Calculated properties

## amorphous SiO2 with 4.1 OH/nm², band of the bend of OH bonded to Si (mixed with the motion of the slab's own bonds; the 3rd highest in wavenumber of 3 such; one mode per cell) at the reacting site before the step O-H* + Si(nPr)(OMe)3 → O-Si(nPr)(OMe)2* + MeOH, simulation cell of 1.5 nm²
PBEsol results
remark: not checked against measurements; one small patch, and a learned potential made the glass; less sure, as it couples to atoms that were held; rough, from few k-points
IIR per cell (in-plane, x + y): 360 km/mol